{"compound": "the reaction H2* → 2 H* on Mo(110) precovered with 3.6 PF3 per nm²", "system": "1.12 nm² cell", "method": "harmonic transition-state theory on rev-vdW-DF2", "remark": "this method missed its lab check on clean surfaces' barriers", "log10 of the backward rate constant in s⁻¹ (300 °C, per site at unit coverages)": 4.9}
{"compound": "reaction HCOOH* → HCO* + OH* on Ru(0001) precovered with 1.3 hfac per nm²", "system": "1.59 nm² cell, hfac: hexafluoroacetylacetonate", "method": "harmonic transition-state theory on r2SCAN+rVV10//rev-vdW-DF2", "remark": "the same calculation in rev-vdW-DF2 missed its lab check on clean surfaces' barriers", "log10 of the backward rate constant in s⁻¹ (300 °C, per site at unit coverages)": 4.5}